{"compound": "substitutional C on an O site near the amorphous SiO2/amorphous InGaZnO4 interface", "system": "2.2 Å into the amorphous InGaZnO4 from interface 2", "method": "TASK", "remark": "one site in one model; shallow levels aren't counted; includes a wider rearrangement of the stack", "q(E_F = E_VBM), a-InGaZnO4 [e]": 6, "q(E_F = E_CBM), a-InGaZnO4 [e]": 2}